Calculated properties

Task: estimate the r²SCAN+rVV10 result for a 4-atom Ir cluster on TiN(111), with a full layer of NH in the places of the next N (remark: an idealized termination; this method missed its lab check; reactions weren't searched for, so a lower one may exist).
Answer: ΔE (surface-bond-breaking vs lowest-energy intact configuration) -3.39 eV

Task: estimate the r²SCAN+rVV10 result for a 2-atom Re cluster on bare CoSi2(111), ending in a Si-Co-Si trilayer (remark: this method missed its lab check; reactions weren't searched for, so a lower one may exist).
Answer: ΔE (surface-bond-breaking vs lowest-energy intact configuration) -3.00 eV

Task: estimate the r²SCAN+rVV10 result for a 4-atom Ni cluster on W(110), with half a layer of O in threefold hollows (2×1) (remark: this method missed its lab check; reactions weren't searched for, so a lower one may exist).
Answer: ΔE (surface-bond-breaking vs lowest-energy intact configuration) -0.81 eV

Task: estimate the r²SCAN+rVV10 result for a 4-atom Sn nanocluster on the Si(100)-(2×1) surface whose dimer atoms are each terminated by one H (remark: this method missed its lab check; reactions weren't searched for, so a lower one may exist).
Answer: ΔE (surface-bond-breaking vs lowest-energy intact configuration) -0.40 eV

Q: What does r²SCAN+rVV10 give for a supported Ni_6 cluster on a single layer of MoTe₂ (remark: this method missed its lab check; reactions weren't searched for, so a lower one may exist)?
A: The ΔE (surface-bond-breaking vs lowest-energy intact configuration) is -4.83 eV.

Task: estimate the r²SCAN+rVV10 result for a 6-atom Cu cluster on bare InP(110) (remark: this method missed its lab check; reactions weren't searched for, so a lower one may exist).
Answer: ΔE (surface-bond-breaking vs lowest-energy intact configuration) -2.33 eV

Task: estimate the r²SCAN+rVV10 result for a 4-atom Ni cluster on bare TiC(100) (remark: this method missed its lab check; reactions weren't searched for, so a lower one may exist).
Answer: ΔE (surface-bond-breaking vs lowest-energy intact configuration) -0.02 eV

Task: estimate the r²SCAN+rVV10 result for a 4-atom rhenium cluster supported on the bare (10-10) surface of wurtzite ZnO (remark: this method missed its lab check; reactions weren't searched for, so a lower one may exist).
Answer: ΔE (surface-bond-breaking vs lowest-energy intact configuration) -2.90 eV

Q: What does DFT-PBEsol give for a 4-atom Cu cluster on θ-TaN(0001) with a full layer of NH in the sites of the next N (remark: an idealized termination; the same calculation in r2SCAN+rVV10 missed its lab check; reactions weren't searched for, so a lower one may exist)?
A: The ΔE (surface-bond-breaking vs lowest-energy intact configuration) is -0.68 eV.

Task: estimate the r²SCAN+rVV10 result for Ti_2 on clean monoclinic HfO₂(-111) (remark: this method missed its lab check; reactions weren't searched for, so a lower one may exist).
Answer: ΔE (surface-bond-breaking vs lowest-energy intact configuration) -0.61 eV

Q: What does r²SCAN+rVV10 give for a 5-atom Ir cluster on α-cristobalite SiO2(101) with 2.4 OSiMe3 and 2.4 OH per nm² (remark: this method missed its lab check; reactions weren't searched for, so a lower one may exist)?
A: The ΔE (surface-bond-breaking vs lowest-energy intact configuration) is -2.43 eV.